r2SCAN + spin-orbit coupling run on Zr3Fe8Sn in R3m finished: orbital magnetic moment of tin with spins along the a axis = 0.007 μB
r2SCAN with HSE06 band edges run on huanzalaite (magnesium wolframate), Cl dopant on an O site (Cl_O), site 4g at 0.28 0.39 0.06, in the growth that favours it most (remark: further charges may be stable) finished: formation energy (EF = Eg/2) = 0.81 eV
r2SCAN+rVV10 run on tetragonal TaP(001) on tetragonal BaHfN2(001) finished: shortest film–substrate distance = 3.18 Å, interfacial dipole energy = 2.29 eV
HSE run on diamond (carbon), P–As complex (P_C–As_C) (remark: As_C–P_C(-1) is lower with its parts further apart) finished: E_bind for (As_C–P_C)′ formed from As_C^× + P_C^× + e⁻ (positive if bound) = 0.37 eV